DFT results

| Crystal | Symmetry | Method | Remark | net spin moment [μB/atom] |
|---|---|---|---|---|
| NbLi<sub>6</sub>RbO<sub>6</sub> | No. 166 | hybrid DFT (HSE06) | - | 0.00 |
| Ga<sub>2</sub>BiS<sub>4</sub> | No. 126 | HSE06+D3 | - | 0.00 |
| Mg2Ga2Te2Se3 | P-3m1 | rev-vdW-DF2 | - | 0.00 |
| Li2SrAg2Sb2 | R-3m | DFT (r2SCAN) | - | 0.00 |
| Ag2BeGeO4 | I-4, tetragonal | hybrid DFT (HSE06) | - | 0.00 |
| Sn<sub>2</sub>SrO<sub>3</sub> | No. 62 | HSE06+D3 | - | 0.00 |
| AuAg<sub>3</sub>O<sub>2</sub> | No. 166 | DFT (r2SCAN) | - | 0.00 |
| Ti<sub>2</sub>O<sub>9</sub>P<sub>2</sub> | No. 12 | DFT (r2SCAN) | - | 0.00 |
| InCuSeS | No. 9 | DFT (r2SCAN) | - | 0.00 |
| Fe<sub>21</sub>Mo<sub>2</sub>C<sub>6</sub> | No. 225 | DFT (r2SCAN) | - | 1.49 |
| Ag<sub>2</sub>GeTeS<sub>2</sub> | No. 36 | HSE06+D3 | - | 0.00 |
| Rb2Pb4O7 | P-1 | hybrid DFT (HSE06) | - | 0.00 |
| indium antimonide | - | r2SCAN+rVV10 | - | 0.00 |
| Ni<sub>2</sub>Li<sub>2</sub>N | No. 123 | DFT (r2SCAN) | the magnetic order is undecided | 0.00 |
| NbLi<sub>5</sub>O<sub>5</sub> | No. 12 | r2SCANh | - | 0.00 |
| RbEr2CuS4 | Cmcm, orthorhombic | DFT (r2SCAN) | 4f moments left out | 0.00 |
| SnGdTe | No. 129 | DFT (r2SCAN) | the magnetic order is undecided | 0.00 |
| Zn<sub>3</sub>Se<sub>2</sub>S | No. 9 | hybrid DFT (HSE06) | - | 0.00 |
| Ti<sub>2</sub>YO<sub>5</sub> | No. 59 | DFT (r2SCAN) | - | 0.00 |
| Mo<sub>2</sub>Si<sub>4</sub>O<sub>23</sub>P<sub>4</sub> | No. 2 | r2SCAN+U | - | 0.00 |
| sodium trihydrogen selenite | No. 14 | r2SCAN+rVV10 | - | 0.00 |
| Sb4Te3Se3 | P21/m | r2SCAN+rVV10 | - | 0.00 |
| HfSi2 | Fddd | DFT (r2SCAN) | - | 0.00 |
| FeTa<sub>8</sub> | No. 139 | DFT (r2SCAN) | the magnetic order is undecided | 0.00 |